When a (110) slab of AgCu4 (#139) (7.5 Å thick) is calculated with PBEsol (remark: doubtful), the DOS within ~0.2 eV of EF is 0.347 states/eV per atom.
We ran LDA on a (100) slab of Ni8SnAs2 (#2) (12.3 Å thick) (remark: doubtful: it includes the strain energy of another functional's geometry) and found that its specific surface energy is 1.72 J/m2.